DFT results

Calculations on LiMgFeO3 in Imm2 with SCAN yield a magnetic moment of 0.00 μ_B/atom. With AM05, we obtain for Rb₂AgNiF₆ in Fm-3m, cubic a magnetic moment of 0.10 μ_B/atom. With CAM-B3LYP, we obtain for Mn₂GeCl₆ in C2/m, monoclinic (90° spiral magnetic order) a magnetic moment of 0.00 μ_B/atom. Calculations on Sn2VSe5S in Cm with HSEsol yield a magnetic moment of 0.11 μ_B/atom.